Calculated properties

## PdSn₃/6H-SiC(0001) Schottky contact
r²SCAN results
specific interface energy γi: 1.61 J/m2

## Nb3Os on CdS(000-1)
r²SCAN results
specific interface energy γi: 0.17 J/m2

## Rh/Cd₂SeTe(001) Schottky contact
r²SCAN results
specific interface energy γi: 0.80 J/m2

## VSi2 on Si(001), with segregated Mo
r²SCAN results
specific interface energy γi: 1.42 J/m2